## C2 on the (110) surface of molybdenum precovered with 14.3 oxygen atoms per nm², 1.12 nm² cell
RPBE//rev-vdW-DF2 results
remark: the same calculation in rev-vdW-DF2 missed its lab check on clean surfaces; the surface itself rearranges; the layer rearranges into a higher form than its reference, and a lower one may exist; an adsorbed atom has sunk below the surface; the search may have missed a lower arrangement of the layer
formation energy w.r.t. CH4(g) + H2(g): 5.44 eV
ΔΔE_ads vs. clean surface (positive = weaker binding): 3.23 eV